ScTaRh2Sb2 [Pmn2_1] | r2SCAN with spin–orbit coupling | spin splitting of the valence band: 15 meV | valence-band linear Rashba/Dresselhaus spin-splitting coefficient: 0.08 eV Å | spin splitting of the conduction band: 68 meV | conduction-band spin-splitting constant α: 0.58 eV Å
CdGaBO4 [I-4] | r2SCAN with spin–orbit coupling | spin splitting of the valence band: 0.00 meV | spin splitting of the conduction band: 0.00 meV
layered perovskite LiLaTiO4 | r2SCAN with spin–orbit coupling | spin splitting of the valence band: 0.00 meV | valence-band linear Rashba/Dresselhaus spin-splitting coefficient: 0.00 eV Å | spin splitting of the conduction band: 0.00 meV | conduction-band spin-splitting constant α: 0.00 eV Å
magnesium trifluoromethanesulfonate [R-3] | r2SCAN with spin–orbit coupling | spin splitting of the valence band: 0.00 meV | valence-band linear Rashba/Dresselhaus spin-splitting coefficient: 0.00 eV Å | spin splitting of the conduction band: 0.00 meV | conduction-band spin-splitting constant α: 0.00 eV Å
Na3ScAs2Se6 [C2/m] | r2SCAN with spin–orbit coupling | spin splitting of the valence band: 0.00 meV | valence-band linear Rashba/Dresselhaus spin-splitting coefficient: 0.00 eV Å | spin splitting of the conduction band: 0.00 meV | conduction-band spin-splitting constant α: 0.00 eV Å
wurtzite-derived Mg2PN3 | r2SCAN with spin–orbit coupling | spin splitting of the valence band: 0.00 meV | spin splitting of the conduction band: 0.00 meV
MgSb2S4 [C2/m] | r2SCAN with spin–orbit coupling | spin splitting of the valence band: 0.00 meV | valence-band linear Rashba/Dresselhaus spin-splitting coefficient: 0.00 eV Å | spin splitting of the conduction band: 0.00 meV | conduction-band spin-splitting constant α: 0.00 eV Å
molybdic oxide [P-1] | r2SCAN with spin–orbit coupling | spin splitting of the valence band: 0.00 meV | valence-band linear Rashba/Dresselhaus spin-splitting coefficient: 0.00 eV Å | spin splitting of the conduction band: 0.00 meV | conduction-band spin-splitting constant α: 0.00 eV Å
NaTlPb2Cl6 [R3] | r2SCAN with spin–orbit coupling | spin splitting of the valence band: 9 meV | valence-band linear Rashba/Dresselhaus spin-splitting coefficient: 0.21 eV Å | spin splitting of the conduction band: 290 meV | conduction-band spin-splitting constant α: 1.3 eV Å
Fr2ThF6 [Immm] | r2SCAN with spin–orbit coupling | spin splitting of the valence band: 0.00 meV | valence-band linear Rashba/Dresselhaus spin-splitting coefficient: 0.00 eV Å | spin splitting of the conduction band: 0.00 meV | conduction-band spin-splitting constant α: 0.00 eV Å
RbTlWS4 [P2_1/m] | r2SCAN with spin–orbit coupling | spin splitting of the valence band: 0.00 meV | valence-band linear Rashba/Dresselhaus spin-splitting coefficient: 0.00 eV Å | spin splitting of the conduction band: 0.00 meV | conduction-band spin-splitting constant α: 0.00 eV Å
K6U5V2O23 [P2_1/c] | r2SCAN with spin–orbit coupling | spin splitting of the valence band: 0.00 meV | valence-band linear Rashba/Dresselhaus spin-splitting coefficient: 0.00 eV Å | spin splitting of the conduction band: 0.00 meV | conduction-band spin-splitting constant α: 0.00 eV Å
AgZn2AlS4 [I-42m] | r2SCAN with spin–orbit coupling | spin splitting of the valence band: 0.00 meV | spin splitting of the conduction band: 0.00 meV
Rb3InBr4 [I4/mmm] | r2SCAN with spin–orbit coupling | spin splitting of the valence band: 0.00 meV | valence-band linear Rashba/Dresselhaus spin-splitting coefficient: 0.00 eV Å | spin splitting of the conduction band: 0.00 meV | conduction-band spin-splitting constant α: 0.00 eV Å
CsLa2CuSe3S [Cmcm] | r2SCAN with spin–orbit coupling | spin splitting of the valence band: 0.00 meV | valence-band linear Rashba/Dresselhaus spin-splitting coefficient: 0.00 eV Å | spin splitting of the conduction band: 0.00 meV | conduction-band spin-splitting constant α: 0.00 eV Å
NaSrScCl6 [P-31c] | r2SCAN with spin–orbit coupling | spin splitting of the valence band: 0.00 meV | valence-band linear Rashba/Dresselhaus spin-splitting coefficient: 0.00 eV Å | spin splitting of the conduction band: 0.00 meV | conduction-band spin-splitting constant α: 0.00 eV Å
C3H9ClN4O7 [P-1] | r2SCAN with spin–orbit coupling | spin splitting of the valence band: 0.00 meV | valence-band linear Rashba/Dresselhaus spin-splitting coefficient: 0.00 eV Å | spin splitting of the conduction band: 0.00 meV | conduction-band spin-splitting constant α: 0.00 eV Å
vanadia [P2_1/c] | r2SCAN with spin–orbit coupling | spin splitting of the valence band: 0.00 meV | valence-band linear Rashba/Dresselhaus spin-splitting coefficient: 0.00 eV Å | spin splitting of the conduction band: 0.00 meV | conduction-band spin-splitting constant α: 0.00 eV Å
ilmenite-type TiSnO3 | r2SCAN with spin–orbit coupling | spin splitting of the valence band: 0.00 meV | valence-band linear Rashba/Dresselhaus spin-splitting coefficient: 0.00 eV Å | spin splitting of the conduction band: 0.00 meV | conduction-band spin-splitting constant α: 0.00 eV Å
HgGe2Br4 [Cm] | r2SCAN with spin–orbit coupling | spin splitting of the valence band: 110 meV | spin splitting of the conduction band: 62 meV | conduction-band spin-splitting constant α: 0.64 eV Å
Ag3Mg2P5O16 [P2/c] | r2SCAN with spin–orbit coupling | spin splitting of the valence band: 0.00 meV | valence-band linear Rashba/Dresselhaus spin-splitting coefficient: 0.00 eV Å | spin splitting of the conduction band: 0.00 meV | conduction-band spin-splitting constant α: 0.00 eV Å
PaHCl6 [P-1] | r2SCAN with spin–orbit coupling | spin splitting of the valence band: 0.00 meV | valence-band linear Rashba/Dresselhaus spin-splitting coefficient: 0.00 eV Å | spin splitting of the conduction band: 0.00 meV | conduction-band spin-splitting constant α: 0.00 eV Å
ordered W0.75Mo0.25TeSe [P-6m2] | r2SCAN with spin–orbit coupling | spin splitting of the valence band: 430 meV | spin splitting of the conduction band: 18 meV
NaCaPS4 [P2_1/m] | r2SCAN with spin–orbit coupling | spin splitting of the valence band: 0.00 meV | valence-band linear Rashba/Dresselhaus spin-splitting coefficient: 0.00 eV Å | spin splitting of the conduction band: 0.00 meV | conduction-band spin-splitting constant α: 0.00 eV Å
C6H8N2S4 [P2_1/c] | r2SCAN with spin–orbit coupling | spin splitting of the valence band: 0.00 meV | valence-band linear Rashba/Dresselhaus spin-splitting coefficient: 0.00 eV Å | spin splitting of the conduction band: 0.00 meV | conduction-band spin-splitting constant α: 0.00 eV Å
KNa2IrN2 [Pnnm] | r2SCAN with spin–orbit coupling | spin splitting of the valence band: 0.00 meV | valence-band linear Rashba/Dresselhaus spin-splitting coefficient: 0.00 eV Å | spin splitting of the conduction band: 0.00 meV | conduction-band spin-splitting constant α: 0.00 eV Å
Rb6I3Br2Cl [C2/m] | r2SCAN with spin–orbit coupling | spin splitting of the valence band: 0.00 meV | valence-band linear Rashba/Dresselhaus spin-splitting coefficient: 0.00 eV Å | spin splitting of the conduction band: 0.00 meV | conduction-band spin-splitting constant α: 0.00 eV Å
Ra2AsBr [R-3m] | r2SCAN with spin–orbit coupling | spin splitting of the valence band: 0.00 meV | valence-band linear Rashba/Dresselhaus spin-splitting coefficient: 0.00 eV Å | spin splitting of the conduction band: 0.00 meV | conduction-band spin-splitting constant α: 0.00 eV Å
Cs3Na3PbBr8 [R-3m] | r2SCAN with spin–orbit coupling | spin splitting of the valence band: 0.00 meV | valence-band linear Rashba/Dresselhaus spin-splitting coefficient: 0.00 eV Å | spin splitting of the conduction band: 0.00 meV | conduction-band spin-splitting constant α: 0.00 eV Å
ordered K0.5Na0.5BeF3 [C2/c] | r2SCAN with spin–orbit coupling | spin splitting of the valence band: 0.00 meV | valence-band linear Rashba/Dresselhaus spin-splitting coefficient: 0.00 eV Å | spin splitting of the conduction band: 0.00 meV | conduction-band spin-splitting constant α: 0.00 eV Å
KAg5Cl6 [C2/m] | r2SCAN with spin–orbit coupling | spin splitting of the valence band: 0.00 meV | valence-band linear Rashba/Dresselhaus spin-splitting coefficient: 0.00 eV Å | spin splitting of the conduction band: 0.00 meV | conduction-band spin-splitting constant α: 0.00 eV Å
Ca2BiVO6 [Cmc2_1] | r2SCAN with spin–orbit coupling | spin splitting of the valence band: 3 meV | spin splitting of the conduction band: 66 meV